Q: What does DFT-HSE06 give for Hf2ZrScNb4 in Cmm2 (Cmm2 ordering, 67% unlike pairs) (remark: doubtful: it includes the strain energy of another functional's geometry)?
A: The energy relative to the Cmm2 order with 0% unlike pairs is 2.420 meV/atom.

Task: estimate the DFT-r2SCAN result for YInCO in P6_3mc.
Answer: volume 15.7 Å³/atom

Q: What does AK13 give for HgGe2O5 in P-1 (remark: doubtful)?
A: The hole mass (harmonic mean over directions) is 3.306 m_e.

Task: estimate the DFT-PBEsol result for CeBiTe in P4/nmm (-4.5% (100) biaxial strain, out-of-plane dimension fixed).
Answer: mean distance to the nearest neighbour 3.074 Å, shortest distance from Bi to its first shell of neighbours 3.052 Å and longest distance from Bi to its first shell of neighbours 3.319 Å

Task: estimate the DFT-PBEsol result for MnPtGa2 in P4/mmm (remark: not the ground state).
Answer: elastic constant C12 62.84 GPa, elastic constant C13 134.1 GPa, elastic constant C33 196.1 GPa, elastic constant C44 48.26 GPa, largest spin moment on one atom 2.324 μB and magnetocrystalline anisotropy (positive for an easy axis) 0.213 meV/atom

Q: What does SevenNet-l3i5 (machine-learned potential) give for Ta5VPtSb in Pmm2?
A: The lowest optical phonon at the zone centre (negative if imaginary) is 64.26 cm⁻¹.

Q: What does CHGNet 0.3.0 (machine-learned potential) give for SrMoF6 in R-3?
A: The shear modulus (Hill average) is 8.63 GPa, the Young's modulus (Hill average) is 22.02 GPa, the elastic constant C11 is 28.56 GPa, the elastic constant C12 is 2.60 GPa, the elastic constant C13 is 16.78 GPa and the elastic constant C33 is 25.76 GPa.

Q: What does DFT-r2SCAN give for Ru4IrCo in P3m1 (-2.4% strain along the [11-20] axis, no transverse cell relaxation)?
A: The net moment is 0.29 μB/atom.

Q: What does DFT-HSE06 give for ordered In2.5Al0.5N2As in P3m1 (at the lattice parameters of In5AlN4P2)?
A: The computed band gap is 0.00 eV.

Q: What does vdW-DF2 give for ordered Na0.5Li0.5RuO3 in C2 (remark: doubtful: it includes the strain energy of another functional's geometry)?
A: The energy of formation is -1.49 eV/atom.

Task: estimate the LDA (VWN) result for TiRuRhB in F-43m.
Answer: density of states within about 0.2 eV of the Fermi level 0.129 states/eV per atom

Q: What does PET-OMAD-S (machine-learned potential) give for CaSn2S3 in I4/mmm?
A: The lowest optical phonon at the zone centre (negative if imaginary) is 48.04 cm⁻¹.